MgAlY6C2 in P4/mmm ((2+2) SL) was studied in r2SCAN+D3(BJ)-ATM, where its density of electronic states g(E) within roughly 0.4 eV on either side of the Fermi level equals 0.608 states/eV per atom. Within DFT (PBEsol), CoIrAl2 in P4/mmm ((3+3) SL) is found to have a density of electronic states g(E) within roughly 0.4 eV on either side of the Fermi level of 0.324 states/eV per atom, a spin polarisation in the vicinity of the Fermi level of 11.77 % and a max. atomic spin moment m_s of 0.294 μ_B. Within r2SCAN meta-GGA, LiYbAg2SbP in P-3m1 (2 + 2 superlattice) (remark: doubtful: the average over energy may be far from the value at the Fermi level itself, and can even change the other way) is found to have a density of electronic states g(E) within roughly 0.4 eV on either side of the Fermi level of 2.031 states/eV per atom. Within HSE06 hybrid DFT, Mn3Fe3Co2 in Pmm2 ((1+1) SL) (remark: doubtful: the average over energy may be far from the value at the Fermi level itself, and can even change the other way) is found to have a density of electronic states g(E) within roughly 0.4 eV on either side of the Fermi level of 0.599 states/eV per atom. HfTiW4N2 in P4mm ((1+1) SL) was studied in TPSS, where its density of electronic states g(E) within roughly 0.4 eV on either side of the Fermi level equals 0.579 states/eV per atom. Within DFT (PBEsol), Pt3Mg2In in P4/mmm is found to have a density of electronic states g(E) within roughly 0.4 eV on either side of the Fermi level of 0.281 states/eV per atom, a c11 of 144.4 GPa, a c12 of 169.7 GPa, a c13 of 101.8 GPa, a c33 of 269.5 GPa and a c44 of 73.50 GPa. In2Se2TeS in C2/m ((2+2) SL) was studied in DFT (PBEsol), where its density of electronic states g(E) within roughly 0.4 eV on either side of the Fermi level equals 0.147 states/eV per atom. Within PBEsol+U, Ce2Se2BrCl in P-4m2 ((1+1) SL) is found to have a density of electronic states g(E) within roughly 0.4 eV on either side of the Fermi level of 0.927 states/eV per atom, a spin polarisation in the vicinity of the Fermi level of 98.40 % and a max. atomic spin moment m_s of 0.972 μ_B.